Simulation summary

tetragonal Hf$_2$NbBi (P4/mmm)
functional: HISS
bulk modulus: 131 GPa

MgScIrPt (F-43m)
functional: PET-MAD-S 1.6 (machine-learned potential)
bulk modulus: 149 GPa

orthorhombic Zr$_2$HfTi$_3$O$_2$ (Imm2)
functional: GGA-PBEsol
bulk modulus: 150 GPa

cubic SrMgAgBi (F$\bar{4}$3m)
functional: GGA-PBEsol
bulk modulus: 42 GPa

Al2Ga2P2NSb (Pmm2)
functional: GGA-PBEsol
bulk modulus: 76 GPa

orthorhombic PbSnSSe (Pmm2)
functional: PET-OMAD-S (machine-learned potential)
bulk modulus: 42 GPa

Nb5Ru (Cmmm)
functional: PET-OMat-S (machine-learned potential)
bulk modulus: 194 GPa

triclinic AgAuCd$_2$Ga$_2$Te$_6$ (P1)
functional: GGA-PBEsol
remark: doubtful: it relaxed to a cell whose proportions differ from the given one's by over 8%
bulk modulus: 47 GPa

SnSi2Ge3 (Cm)
functional: GFN1-xTB (tight binding)
bulk modulus: 74 GPa

MoFe4 (I4/m)
functional: EAM (force field)
bulk modulus: 184 GPa

tetragonal WRu$_2$Pd (P4/mmm)
functional: SevenNet-0 (machine-learned potential)
bulk modulus: 301 GPa

rhombohedral ordered Sr$_{0.5}$Ca$_{0.5}$O (R$\bar{3}$m)
functional: PET-OMat-S (machine-learned potential)
bulk modulus: 92 GPa

tetragonal ordered Hf$_{0.5}$Zr$_{0.5}$C (P4/mmm)
functional: GGA-PBEsol
bulk modulus: 246 GPa

Au4AgIn (C2/m)
functional: GGA-PBEsol
bulk modulus: 143 GPa

chalcopyrite MgSnSb$_2$
functional: PET-OMAD-S (machine-learned potential)
bulk modulus: 43 GPa

monoclinic Ta$_5$W$_3$N$_8$ (C2/m)
functional: MACE-MPA-0 (machine-learned potential)
bulk modulus: 427 GPa